Calculated properties

At the DFT-PBEsol level, Pd segregated at the Σ9 (114)[1-10] symmetric tilt grain boundary in bcc Mo (1 solute atom per 0.84 nm²) (remark: only its sign in r2SCAN was checked against measurements) shows a free-surface minus interface segregation energy per solute atom (Rice-Wang, negative = embrittling), with the solute at its as-cleaved surface site of -0.75 eV.